Mo/N-terminated β-Mo2N(001) with adsorbed Mo(NH2)(CO)4 was studied in optB88-vdW//rev-vdW-DF2 (remark: the same calculation in rev-vdW-DF2 missed its lab check), where its formation energy (reference states: Mo(s), CH4(g), H2O(g), NH3(g), H2(g)) equals 3.28 eV.
The removal of one surface atom as SiF4(g) on α-cristobalite SiO2(101) featuring 4.9 non-geminal silanols per nm², after F-for-OH exchange of 3.7 per nm² (1.63 nm² surface cell) was studied in r2SCAN+rVV10 (remark: not checked against measurements; an upper bound), where its E_rem, lowest value among the sites found, any ligands sourced from the surface equals 11.79 eV.
A pair of boron and nitrogen interstitials in copper (Fm-3m) (108-site supercell, pair separation 3.85 Å, 1 common host neighbor, B coordinated by 6 Cu and N by 6 Cu) was studied in r2SCAN, where its change in relaxation volume upon pair formation equals 0.2 Å^3, its max. displacement of a matrix atom equals 0.32 Å, its net Bader charge of boron equals -0.25 e, its minimum B-Cu distance equals 1.91 Å, its net Bader charge of nitrogen equals -1.22 e and its minimum N-Cu distance equals 1.90 Å.
gaseous MoO2(cyclo[NSiH2NHSiH2])Br was studied in ωB97X-D3(BJ), where its molecular dipole moment equals 5.17 D.
a free-standing (-111) slab of monoclinic (P21/c) HfO2 with 6 cation layers (clean surfaces, 1 Mg substituting for Hf and 1 O vacancy per 44 Å² cell, dopants in the subsurface (second) cation layer) was studied in one-shot HSE06 on r2SCAN+rVV10 orbitals and geometries (remark: not checked against measurements), where its solution energy (taking up rock-salt MgO and giving off monoclinic HfO2) equals 1.67 eV per Mg.
An O atom (neighbours Ga at 1.87 Å (which has 4 O), In at 2.11 Å (4 O), In at 2.15 Å (5 O); 2.5 Å from the defect) at an O vacancy (charge 0; the missing O was bonded to 3 In; nearest metals In at 1.8 Å, In at 2.3 Å, In at 2.3 Å, In at 3.1 Å and In at 3.6 Å) in amorphous In-Ga-Zn oxide (In:Ga:Zn = 10:1:1) was studied in HSE06 ΔSCF on r2SCAN geometries (remark: not checked against measurements; a learned potential made the glass; it may ionize in a larger cell), where its XPS chemical shift ΔEb of the O 1s level relative to its mean in the defect-free film equals 0.33 eV.
Within PBEsol, V_Ir on IrSi(011) (MnP prototype, Si termination) (lowest-energy termination, no surface reconstruction) (remark: the same calculation in r2SCAN missed its lab check on pure metals' adatoms; the perfect crystal would probably distort at 0 K; a lower path may exist; the crystal distorts easily, so it may depend on the cell) is found to have an Em (∥ [100]) of 2.07 eV and a migration barrier across [100] of 2.63 eV.
Within rev-vdW-DF2//r2SCAN+rVV10, the reaction Mo(NMe2)4 → Mo(NMe2)3* + NMe2* (with one of the surface's OH pulled off it and onto the Mo in the product's settled form, so that the unit has no bond to the surface; Mo(NMe2)4 = tetrakis(dimethylamido)molybdenum) on amorphous Al2O3 with 7.2 OH per nm² (1.11 nm² cell) (remark: r2SCAN+rVV10 missed its lab check on barriers; a higher saddle may lie on the way; a structure isn't fully relaxed; crowded by its periodic images; one patch of a glass that a learned potential made; other bonds change too; the slab has a lower form) is found to have an ETS relative to the separated reactants of 0.23 eV.
interstitial H in amorphous InGaZnO4 of low density (5.53 g/cm³) (168-atom sample no. 5) was studied in HSE06 (relaxed in HSE06) (remark: a learned potential made the glass; not checked against measurements; the RPA puts such levels lower in energy), where its level depth EC − ε(+1/-1) with each charge at its own most stable site (charge -1 limited to the hydride form) equals -0.64 eV and its trap depth below EC of the (+1/-1) level, with the energetically preferred site taken for each charge equals -0.36 eV.
gallium nitride (P63mc) (wurtzite, uniaxial strain perpendicular to the (0001) plane, in-plane lattice parameters fixed) was studied in RPBE, where its true stress σ at a tensile strain of 15% equals 22.8 GPa.
wz-AlN:Zn,Si with 12.5% Zn and 12.5% Si as percentages of all cation sites (fully relaxed, single Al36Zn6Si6N48 SQS) was studied in LDA (remark: not checked against measurements), where its a-axis length equals 3.082 Å and its cell parameter c equals 4.964 Å.
Se-doped wurtzite Zn0.67Mg0.33O (8.33% anion substitution) (fully relaxed, single Zn32Mg16O44Se4 SQS) was studied in HSE06 (remark: not checked against measurements), where its kt^2 equals 9.4 %.
the product complex of the gas-phase ligand exchange Ti(N(CH3)2)3Cp + BH3 → TiH(N(CH3)2)2Cp + BH2N(CH3)2 (calculated as a singlet) was studied in ωB97M-V//ωB97X-D3(BJ) (remark: not checked against measurements), where its enthalpy at 298 K with respect to the infinitely separated reactants equals -178.5 kJ/mol.
Within ωB97X-D3(BJ), gaseous OsO3⁻ (doublet, anion of: osmium trioxide) is found to have a shortest centre–ligand Os–O bond distance of 1.714 Å, a center-to-ligand d_max(Os–O) of 1.754 Å, a min ∠O-Os-O of 115 degrees and a maximum O-Os-O angle of 130 degrees.
near-interfacial V_O defect containing 2 added H atoms, a-HfO2 on a-In3GaZn2O8 (2.9 Å deep in a-In3GaZn2O8, measured from interface 1) was studied in r2SCAN (remark: one site in one model; includes a wider rearrangement of the stack; a lower structure may be missing; the passivant doesn't stay bonded at the defect; not checked against measurements), where its energy of reaction for passivation, atoms referenced to H2 molecules, Fermi energy at midgap of a-In3GaZn2O8 (negative = exothermic) equals -1.55 eV.
Y/W co-substituted Pca2₁ ZrO2 (Y on 12.5% of cation sites, W on 6.25% of cation sites) (unstressed, one Zr26Y4W2O64 special quasi-random structure, single-domain, long axis labelled 1, positive 3 along the polarization relative to the fluorite parent phase) was studied in LDA (remark: not checked against measurements), where its elastic tensor component C11 equals 353 GPa, its elastic tensor component C22 equals 360 GPa, its elastic tensor component C33 equals 349 GPa, its elastic tensor component C23 equals 124 GPa, its elastic tensor component C13 equals 115 GPa and its elastic tensor component C12 equals 143 GPa.
the reaction chd* → cyclo[CH2CHCHCHCHCH]* + H* on Ru(0001) precovered with 9.8 O per nm² (1.02 nm² cell, chd: 1,3-cyclohexadiene) was studied in harmonic transition-state theory on rev-vdW-DF2 (remark: this method missed its lab check on clean surfaces' barriers; any barrier to entering the layer is left out), where its log10 γ (reaction probability per gas-phase collision with the surface, no blocking by the layer, 300 °C) equals 0.0.
gaseous CuC10H22N3, the monomer of Cu2(C10H22N3)2 (C10H22N3 has SMILES CC(C)N=C([N-]C(C)C)NC(C)C) (from the crystal with space group C2/c, 2 formula units per primitive cell) was studied in rev-vdW-DF2, where its molecular dipole moment equals 1.36 D.
a freestanding Hf0.5Zr0.5O2 membrane with (101) faces and 8 cation layers, derived from the polar oIII polymorph (Pca2_1) (polar axis: c, ordering: alternate Hf and Zr planes, cell area: 37 Å², adsorbed per face: 1 H2O/cell, positive-to-negative face transfer: 1 H⁺/cell) was studied in r2SCAN+rVV10 (remark: not checked against measurements), where its specific surface energy (mean of both faces, relative to the crystal and free H2O at 0 K) equals 1.1 J/m2, its formation energy relative to monoclinic P21/c bulk and gas-phase H2O at 0 K equals 341.4 meV per cation, its ΔE_bulk of the parent phase relative to the m-phase (P21/c) equals 38.7 meV per cation and its H2O adsorption energy per cell relative to the bare film (negative = favorable) equals -5.296 eV.
Within r2SCAN+rVV10, adsorbed Ru cluster of size n = 4 on W(110) (most stable isomer lying flat on the surface) is found to have a shortest Ru-Ru internuclear distance in the cluster of 2.86 Å, a nearest-neighbor distance to a surface W atom of 2.39 Å, a Σq_Bader over the cluster atoms of -2.30 e, a Hirshfeld-partitioned net spin moment on the supported cluster of 0.0 Bohr magnetons and an E_adh, frozen free-cluster reference (positive = bound) of 22.34 eV.
A freestanding [010]-oriented nanowire, 1.06 nm in diameter, of rhodium silicide (Pnma) (one 20-atom Rh10Si10 unit per period, alternative magnetic configuration with atomic moments totaling 0.43 μB, the largest 0.13 μB) was studied in r2SCAN (remark: partly reconstructed from the ideal cut), where its total energy relative to the non-spin-polarised solution (per cell of 20 atoms) equals -0.002 eV.
C_O-Mg_Hf in hafnium oxide (Pca21) (ground-state configuration in each charge state) was studied in DD-r2SCAN (remark: not checked against measurements), where its ε(1+/2+) − Ev equals 3.85 eV, its pressure coefficient of ε(+2/+1) − EV equals -15 meV/GPa and its shift per unit pressure of the (+2/+1) trap depth measured from the conduction band edge, EC − ET equals 27 meV/GPa.
Cu_Zn-V_Zn in zinc oxide (charge state -1, S = 1, approximately Cs symmetry) was studied in DD-PBE0 on HSE06 geometries, where its net unpaired spin on all copper atoms combined equals 0.97 electrons, its net unpaired spin on all oxygen atoms combined equals 1.00 electrons and its net unpaired spin on all zinc atoms combined equals 0.03 electrons.
The {100}-microfaceted close-packed step (A step) on the (111) surface of cobalt disilicide (C1 (fluorite) structure, non-reconstructed stepped (223) surface, whole Si-Co-Si sandwich outermost, one-layer steps between 15.2 Å terraces, energetically most favourable edge in PBEsol halfway between the chemical potential limits, edge coordination down to 5 at Si, surplus of 1 Si per step period over crystal and terraces) was studied in PBEsol, where its E_step(unrelaxed) − E_step(relaxed) per step period equals 114 meV, its excess broken bonds over the flat terrace per repeat unit of the step edge (bond length ≤ 2.76 Å) equals 2.67, its periodicity L along the step direction equals 3.76 Å and its ledge height equals 3.07 Å.
The point defect P_O in beta-gallium oxide (C2/m) (three-coordinate oxygen site (two Ga_tet neighbors), defect charge +1, P relaxed off-center, electron–phonon scattering not included, 1 × 10²⁰ defects per cm³, isotropic average) was studied in HSE06 (partly with r2SCAN force constants) + T-matrix and Boltzmann transport (remark: the same calculation in r2SCAN missed its lab check on dopants that give free carriers; the defect's scattering is probably a little low), where its lattice thermal conductivity at room temperature with defect scattering from force-constant changes only equals 13.3 W/(m K).
SiH3(NMe2) adsorbed on Si0.5Ge0.5(100)-(2×1), with one H on each dimer atom (coverage 0.82 per nm², intact) was studied in r2SCAN+rVV10 (remark: one random arrangement of the alloy), where its deformation energy of the substrate equals 0.00 eV, its energy cost of distorting the adsorbate from its free geometry to its adsorbed geometry equals 0.01 eV, its adsorbate-slab interaction energy, excluding deformation energies equals -0.37 eV and its nonlocal dispersion contribution to the adsorption energy equals -0.25 eV.
the RuCl4(a) + SiCl3(a) → RuCl3(a) + SiCl4(a) step at the ruthenium/silicon-terminated (110) plane of RuSi with the CsCl crystal structure was studied in rev-vdW-DF2 (remark: this method puts whole depositions too far uphill), where its reaction energy at infinite separation of the adsorbed species equals 1.10 eV.
the gas-phase dissociative electron attachment e⁻ + Pt(MeCp)Me → Pt(MeCp) + CH3⁻ was studied in B2GP-PLYP-D3(BJ)//ωB97X-D3(BJ) (remark: not checked against measurements; a ground state's spin is unsure), where its thermodynamic threshold (T = 0 K) equals 2.97 eV.
A surface Si atom (bonded to 4 Ni, and to C of the adsorbate; 0.1 Å above the adsorbate-free surface's top heavy atom) beside intact adsorbed CF2 on bare NiSi (010) substrate (Pnma axes, b < a, c) (θ = 0.89 nm⁻²) was studied in r2SCAN+rVV10 (remark: the thin slab distorts; the surface is metastable, as it has a lower form; at best metastable, as a reacted form is lower; a bond of the surface opens), where its shortest Si-Ni bond distance equals 2.31 Å, its d_max(Si–Ni) equals 2.36 Å and its bond length between surface Si and adsorbate C equals 1.99 Å.
Within transition-state theory on optB88-vdW//r2SCAN+rVV10, tetrakis(dimethylamido)hafnium adsorbed on a full inhibitor layer of ethanol (bound by EtOH → C2H5O* + ½ H2; 5.9 per nm²) on clean (110) surface of molybdenum (1.54 nm² supercell) (remark: not checked against measurements; with estimated vibrations) is found to have a 150 °C rate constant for desorption as the intact molecule, as log10(k/s⁻¹) of 10.1, a 250 °C rate constant for desorption as the intact molecule, as log10(k/s⁻¹) of 11.8 and a 350 °C rate constant for desorption as the intact molecule, as log10(k/s⁻¹) of 13.0.
An O atom (neighbours Ga at 1.85 Å (which has 4 O), Ga at 1.87 Å (4 O), Zn at 2.09 Å (3 O); 3.16 Å from the defect) at an O vacancy (charge 0; the missing O was bonded to 1 In, 1 Ga and 2 Zn; nearest metals Zn at 1.6 Å, Ga at 1.8 Å, Zn at 1.8 Å, In at 2.9 Å and Zn at 3.4 Å) in amorphous mixed oxide of indium, gallium and zinc in the atomic proportions 2:1:2 (1 eV broadening, energies calibrated against the measured ZnO peak) was studied in LAK with a full core hole on r2SCAN geometries (remark: not checked against measurements; a learned potential made the glass), where its O K-edge absorption cross section at the 1st of 4 peaks equals 0.96 Mb, its σ_abs at O K-edge peak 2 of 4 equals 1.05 Mb, its O K-edge absorption cross section at the 3rd of 4 peaks equals 0.94 Mb and its photoabsorption cross-section σ at O K-edge peak 4 of 4 equals 0.39 Mb.
the gas-phase dissociation Ru(dmbd)(CO)2 → Ru(dmbd)(CO) + CO (dmbd: 2,3-dimethylbutadiene) was studied in r2SCAN-D4//ωB97X-D3(BJ) (remark: not checked against measurements), where its bond cleavage energy at 0 K equals 2.17 eV.